| compound | space group | functional | reflectivity (450 nm) [%] | reflectivity (550 nm) [%] | reflectivity (633 nm) [%] | reflectivity (650 nm) [%] |
|---|---|---|---|---|---|---|
| Bi<sub>2</sub>ScSr | R-3m | r²SCAN+rVV10 | 33 | 35 | 37 | 37 |
| Fe<sub>5</sub>NiRh<sub>2</sub> | I4/mmm | DFT-r2SCAN | 58 | 55 | 53 | 54 |
| Mo<sub>6</sub>TaW<sub>5</sub> | Immm | DFT-r2SCAN | 55 | 53 | 57 | 59 |
| Zr3Mo4 | I4/mmm | DFT-r2SCAN | 58 | 60 | 62 | 61 |
| BRu<sub>3</sub> | Cmcm | DFT-r2SCAN | 64 | 65 | 68 | 69 |
| Ag<sub>2</sub>RhZr | I4/mmm | DFT-r2SCAN | 60 | 55 | 50 | 49 |
| ordered ZrZnIn<sub>0.5</sub>Ga<sub>0.5</sub> | P-6m2 | DFT-r2SCAN | 44 | 46 | 50 | 51 |
| MoPd2Si3 | Pmc21 | DFT-r2SCAN | 45 | 46 | 46 | 46 |
| In<sub>4</sub>Rh<sub>2</sub>Sc<sub>3</sub> | P-6 | DFT-r2SCAN | 49 | 51 | 51 | 52 |
| Au<sub>4</sub>Mg<sub>2</sub>Rh | I4/mmm | DFT-r2SCAN | 58 | 52 | 60 | 61 |
| La8GeP3Te4 | R-3m | r²SCAN+rVV10 | 31 | 28 | 22 | 22 |
| Ag<sub>2</sub>AlSr | R-3m | DFT-r2SCAN | 57 | 53 | 71 | 73 |